According to r²SCAN+rVV10, adsorbed Mg cluster of size n = 3 on Ta(110) (most stable horizontal arrangement) has a shortest intracluster Mg–Mg distance of 3.36 Å, a d$_{min}$ to surface Ta of 2.86 Å, a total Bader charge of the cluster of 3.01 e, a Hirshfeld-partitioned net spin moment on the supported cluster of 0.0 μB and a metal–support adhesion energy of the whole cluster, with the free cluster held in its adsorbed shape (positive if bound) of 6.61 eV.
At the r2SCAN level, the recoil ejection of SiO from the surface of initially bare β-Si3N4(10-10), then modified (2 N replaced by 3 O: 0.8 per nm²) (kick along the outward normal to the group SiO as a whole with ligands that it shared with its neighbours, which has 3 Si-N and 1 O-Si bonds to the surface and whose Si lies 1.21 Å below the highest atom, 1.32 nm² cell at 0 K) shows a ⟨d(Si-N)⟩ to the surface before the kick of 1.73 Å, a d(O–Si) for the bond to the surface before the kick of 1.72 Å, an initial Si-O bond length within the group of 1.72 Å, a net charge of the group from Bader analysis before the impulse of 1.49 e, a q(Si) of the kicked atom (Bader partitioning, before recoil) of 3.06 e and a pre-recoil average Bader net charge of the nitrogen atoms bonded to it of -2.28 e.
At the harmonic transition-state theory on rev-vdW-DF2 level, the reaction Rh(cod)(Cp)* → Rh(cod)* + (Cp)* on Rh(111) precovered with 7.6 CO per nm² (1.57 nm² cell, cod: 1,5-cyclooctadiene) (remark: this method missed its lab check on clean surfaces' barriers; the path may rise further; any barrier to entering the layer is left out; only an estimate, as no saddle converged; may be too fast, as any rise to the separated fragments isn't counted) shows a decadic logarithm of the reactive sticking coefficient at 300 °C in the absence of blocking by the layer of 0.0.
According to PBEsol, antipolar orthorhombic (Pbca) Hf0.5Zr0.5O2 with Gd on 12.5% of the cation sites and compensating vacancies on 3.12% of the O sites (clamped to the polar phase's (001) plane at -2% biaxial strain, in its own lowest orientation, one quasi-random Hf14Zr14Gd4O62 cell) (remark: not checked against measurements) has a smallest pseudocubic lattice constant of 4.979 Å, a median of the three pseudocubic lattice parameters of 5.152 Å and a longest pseudocubic lattice parameter of 5.289 Å.
According to rev-vdW-DF2, an ordered monolayer of the aminosilane C10H12F5NSi (O-H* + R-SiMe2(NMe2) → O-SiMe2R* + HNMe2, R = pentafluorophenyl) on OH-terminated α-quartz SiO$_{2}$(0001) with 9.7 geminal OH groups per nm² (packing density 1.95 molecules/nm², 2 per supercell) has a ⟨N$_{bonds}$⟩ (molecule–surface) of 1 per molecule and an average Si(molecule)–O(surface) bond distance of 1.68 Å.
According to LAK on r²SCAN geometries, an O atom (bonded to 1 In and 2 Ga at 1.85 to 2.16 Å) (the lower in coupling of 2 such) in amorphous In-Ga oxide (In:Ga = 1:2) (defect-free, quenched sample 6) (remark: such values missed their lab check; a learned potential made the glass) has an oxygen-17 quadrupolar coupling C_Q of 3.06 MHz.
At the HSE06-D3(BJ)//r²SCAN+rVV10 level, the ligand transfer Cl* + Hdmae → dmae* + HCl (dmae = 2-dimethylaminoethoxide), which hands dmae to a top Cu atom (originally bonded to 3 Cl) on CuCl(110) (1.60 nm² cell) (remark: not checked against measurements; other bonds change too; the whole slab distorted, so it may not be the real surface) shows an adsorption energy E$_{ads}$ prior to reaction, with negative values for exothermic adsorption of -1.05 eV.
According to PBEsol ΔSCF on r²SCAN+rVV10 geometries, a Ga atom (bonded to 3 C, and to O of the surface) of intact adsorbed GaMe3 on clean (001) face of HfO$_{2}$ in the monoclinic phase (0.95 nm⁻² coverage) (remark: its lab check passed, but had no case like this; the surface is metastable, as it has a lower form; its calibration, in a metal, may not carry over) has a Ga 2p3/2 BE (vs. E$_{vac}$ of the adsorbate-free surface, one-point calibration to experiment) of 1121.99 eV.
According to HSE06, an adatom of Al on the S face on free-standing monolayer WSSe (Janus 2H) (remark: depends on the cell's size; not checked against measurements) has a zero-charge defect formation energy, bulk fcc aluminum reservoir of 2.35 eV.
According to r²SCAN + one-dimensional multiphonon theory with HSE06 coupling, a pair made of a Ca atom occupying a Ga lattice site and a Cd atom occupying a Ga lattice site in wurtzite GaN (M$_{tot}$ = 0 μ_B at q = 0, M$_{tot}$ = 1 μ_B at q = -1) (remark: the spin is unsure; may be a broken-symmetry spin state; depends on the cell's size; near or past the s-wave limit, so it only shows fast capture; such values missed their lab check badly, and real capture can be far faster) has a hole trapping cross-section at room temperature, direct multiphonon mechanism, trap charge -1 before capture of 5.6e-14 cm².
At the HSE06 level, a pair made of a substitutional Te impurity and a substitutional Zn impurity in Si-I (charge +1, spin 1/2, about Cs symmetry, nucleus: Zn with 3 Si at 2.32 to 2.39 Å and 1 Te at 2.69 Å, part of the defect, 2.39 Å from the atom with the most spin) (remark: probably depends on the cell's size; the isotropic part lacks core polarization) shows a principal component of A(⁶⁷Zn) with the smallest absolute value of -1.25 MHz, a ⁶⁷Zn principal hyperfine coupling constant (intermediate in magnitude) of -30.3 MHz and a principal component of A(⁶⁷Zn) with the largest absolute value of -32.8 MHz.
According to r²SCAN with HSE06 band edges, an Al atom occupying a Zn lattice site in Zn$_{3}$MgSe$_{4}$ [P$\bar{4}$3m] (atomically ordered alloy, growth limit most favourable to defect formation, aluminum and zinc chemical potentials of -0.07 and 0 eV, respectively, measured from the elements) (remark: not checked against measurements) has a defect formation energy at the valence band maximum (q = +1) of -1.74 eV, a defect formation energy at the valence band maximum (q = -1) of 4.30 eV and a defect formation energy at mid-gap of -0.42 eV.